Computed values

Rh (Fm-3m, #225), self-supporting film (orientation (110), thickness 2.96 nm), 22 atomic layers; PBEsol on rescaled r2SCAN geometries (remark: functionals differ widely on its moments); highest atom-resolved magnetic moment: 0.00 μ_B